GeCl4 adsorbed on Ru(0001), with a quarter layer of O in hcp hollows (2×2), coverage 0.99 per nm², intact by r2SCAN+rVV10 (remark: at best metastable, as a reacted form is lower in r2SCAN+rVV10) -> deformation energy of the surface 0.03 eV, adsorbate strain energy (distortion/interaction analysis) 0.09 eV, interaction energy of the deformed adsorbate and surface -1.04 eV, nonlocal vdW term of the adsorption energy -0.51 eV, zero-point energy change upon adsorption (ΔZPE) 0.01 eV, highest harmonic wavenumber of the adsorbate 445 1/cm
NH2 adsorbed on TiN(111), with a full layer of O in the places of the next N, coverage 1.08 per nm², intact by r2SCAN+rVV10 (remark: an idealized termination; a bond of the surface opens) -> deformation energy of the surface 1.66 eV, adsorbate strain energy (distortion/interaction analysis) 0.05 eV, interaction energy of the deformed adsorbate and surface -4.54 eV, nonlocal vdW term of the adsorption energy 0.01 eV, zero-point energy change upon adsorption (ΔZPE) 0.13 eV, highest harmonic wavenumber of the adsorbate 3622 1/cm
Br2 on hydroxylated α-Al2O3(0001) with 15.3 bridging OH per nm², molecularly adsorbed at 0.73 per nm² by r2SCAN+rVV10 -> deformation energy of the surface 0.10 eV, adsorbate strain energy (distortion/interaction analysis) 0.06 eV, interaction energy of the deformed adsorbate and surface -0.94 eV, nonlocal vdW term of the adsorption energy -0.18 eV, zero-point energy change upon adsorption (ΔZPE) 0.02 eV, highest harmonic wavenumber of the adsorbate 263 1/cm
XeF2/Si(111):H, with each top-layer Si bonded to a single H, molecularly adsorbed at 0.87 per nm² by r2SCAN+rVV10 (remark: at best metastable, as a reacted form is lower in r2SCAN+rVV10) -> deformation energy of the surface 0.01 eV, adsorbate strain energy (distortion/interaction analysis) 0.00 eV, interaction energy of the deformed adsorbate and surface -0.22 eV, nonlocal vdW term of the adsorption energy -0.15 eV, zero-point energy change upon adsorption (ΔZPE) 0.01 eV, highest harmonic wavenumber of the adsorbate 538 1/cm
ClF3 on the 2×1 reconstructed Ge(100) surface terminated by one H per dimer atom, molecularly adsorbed at 0.78 per nm² by r2SCAN+rVV10 (remark: at best metastable, as a reacted form is lower in r2SCAN+rVV10) -> deformation energy of the surface 0.19 eV, adsorbate strain energy (distortion/interaction analysis) 0.42 eV, interaction energy of the deformed adsorbate and surface -1.16 eV, nonlocal vdW term of the adsorption energy -0.19 eV, zero-point energy change upon adsorption (ΔZPE) -0.01 eV, highest harmonic wavenumber of the adsorbate 610 1/cm
Mo(NMe2)4 adsorbed on β-Si3N4(0001) with 6.0 F and 6.0 NH per nm², molecularly adsorbed at 0.67 per nm² by r2SCAN+rVV10 -> deformation energy of the surface 0.00 eV, adsorbate strain energy (distortion/interaction analysis) 0.01 eV, interaction energy of the deformed adsorbate and surface -0.63 eV, nonlocal vdW term of the adsorption energy -0.50 eV
InMe3 adsorbed on bare anatase TiO2(101), molecularly adsorbed at 0.86 per nm² by r2SCAN+rVV10 -> deformation energy of the surface 0.19 eV, adsorbate strain energy (distortion/interaction analysis) 0.17 eV, interaction energy of the deformed adsorbate and surface -1.56 eV, nonlocal vdW term of the adsorption energy -0.44 eV
SiI4 adsorbed on bare NiAl(110), coverage 1.08 per nm², intact by r2SCAN+rVV10 (remark: at best metastable, as a reacted form is lower in r2SCAN+rVV10) -> deformation energy of the surface 0.12 eV, adsorbate strain energy (distortion/interaction analysis) 0.10 eV, interaction energy of the deformed adsorbate and surface -0.95 eV, nonlocal vdW term of the adsorption energy -0.55 eV, zero-point energy change upon adsorption (ΔZPE) 0.00 eV, highest harmonic wavenumber of the adsorbate 395 1/cm
CH4 adsorbed on α-cristobalite SiO2(101) with 2.4 OSiMe3 and 2.4 OH per nm², coverage 0.61 per nm², intact by r2SCAN+rVV10 (remark: one of several forms of this termination) -> deformation energy of the surface 0.00 eV, adsorbate strain energy (distortion/interaction analysis) 0.00 eV, interaction energy of the deformed adsorbate and surface -0.22 eV, nonlocal vdW term of the adsorption energy -0.15 eV, zero-point energy change upon adsorption (ΔZPE) 0.04 eV, highest harmonic wavenumber of the adsorbate 3148 1/cm
C2H6 adsorbed at the bare (-111) face of monoclinic ZrO2, molecularly adsorbed at 0.75 per nm² by r2SCAN+rVV10 -> deformation energy of the surface 0.02 eV, adsorbate strain energy (distortion/interaction analysis) 0.02 eV, interaction energy of the deformed adsorbate and surface -0.45 eV, nonlocal vdW term of the adsorption energy -0.22 eV
atomic oxygen on the bare Cu(100) surface, adsorbate loading of 0.99 per nm² by r2SCAN+rVV10 -> deformation energy of the surface 0.11 eV, interaction energy of the deformed adsorbate and surface -5.32 eV, nonlocal vdW term of the adsorption energy -0.10 eV, zero-point energy change upon adsorption (ΔZPE) 0.07 eV, highest harmonic wavenumber of the adsorbate 393 1/cm
Si2H6/W(110), clean surface, molecularly adsorbed at 0.88 per nm² by r2SCAN+rVV10 (remark: partly dissociated, with a bond stretched by over 18%; at best metastable, as a reacted form is lower in r2SCAN+rVV10) -> deformation energy of the surface 0.29 eV, adsorbate strain energy (distortion/interaction analysis) 4.37 eV, interaction energy of the deformed adsorbate and surface -10.09 eV, nonlocal vdW term of the adsorption energy -0.52 eV
atomic Cl adsorbed on hydroxylated hexagonal La2O3(0001), with 10.0 OH per nm², adsorbate loading of 0.83 per nm² by r2SCAN+rVV10 (remark: one of several forms of this termination; the surface is metastable, as it has a lower form) -> deformation energy of the surface 1.78 eV, interaction energy of the deformed adsorbate and surface -4.25 eV, nonlocal vdW term of the adsorption energy -0.15 eV, zero-point energy change upon adsorption (ΔZPE) 0.02 eV, highest harmonic wavenumber of the adsorbate 185 1/cm
ClF3 adsorbed on a freestanding MoS2 monolayer with one S vacancy per 16 top-layer S sites, molecularly adsorbed at 0.72 per nm² by r2SCAN+rVV10 (remark: at best metastable, as a reacted form is lower in r2SCAN+rVV10) -> deformation energy of the surface 0.01 eV, adsorbate strain energy (distortion/interaction analysis) 0.03 eV, interaction energy of the deformed adsorbate and surface -0.43 eV, nonlocal vdW term of the adsorption energy -0.19 eV, zero-point energy change upon adsorption (ΔZPE) 0.01 eV, highest harmonic wavenumber of the adsorbate 638 1/cm
trifluoroacetylacetone (enol) adsorbed on bare Rh(111), molecularly adsorbed at 1.01 per nm² by r2SCAN+rVV10 -> deformation energy of the surface 0.30 eV, adsorbate strain energy (distortion/interaction analysis) 1.99 eV, interaction energy of the deformed adsorbate and surface -4.53 eV, nonlocal vdW term of the adsorption energy -0.82 eV
atomic Cl adsorbed on bare tetragonal SrTiO3(001), SrO-ended, adsorbate loading of 0.83 per nm² by r2SCAN+rVV10 (remark: the real surface's reconstruction is left out) -> deformation energy of the surface 0.88 eV, interaction energy of the deformed adsorbate and surface -3.28 eV, nonlocal vdW term of the adsorption energy -0.09 eV, zero-point energy change upon adsorption (ΔZPE) 0.02 eV, highest harmonic wavenumber of the adsorbate 190 1/cm